Computed values

crystal  space group  system  functional  result
trigonal Cl₆Li₂Pt  P3̄1m  (0001) surface plane  r2SCAN+rVV10  semilocal EA 5.46 eV; ionization potential (semilocal DFT) 7.82 eV
tetragonal AgAl₂CuTe₄  I4̄2m  (001) surface plane  r2SCAN+rVV10  ionization potential (semilocal DFT) 5.35 eV; semilocal EA 4.17 eV
LaYTe3  Pnma  -  r2SCAN+rVV10  enthalpy of formation -1.79 eV atom⁻¹
orthorhombic PtYZn  Pnma  -  DFT (r2SCAN)  enthalpy of formation -1.04 eV atom⁻¹
orthorhombic BPd₂  Pnnm  -  DFT (PBE)  total magnetic moment per atom 0.00 μB/atom
orthorhombic N₃Th₂V  Immm  (013) surface plane  DFT (r2SCAN)  work function φ 3.31 eV
trigonal HgS₆TiZr₂  P3̄m1  -  DFT (r2SCAN)  cell volume per atom 23.4 Å3/atom
orthorhombic AgCu₂I₃  Imm2  point defect Hᵢ  the study of a defect in HSE06 (on r2SCAN+rVV10's structures)  HSE06 donor ionization energy 2.01 eV; HSE06 acceptor ionisation energy of the defect, measured from the top of the valence band 0.88 eV; HSE06-calculated depth ΔE of the deepest defect level from the closer of E_c and E_v 0.88 eV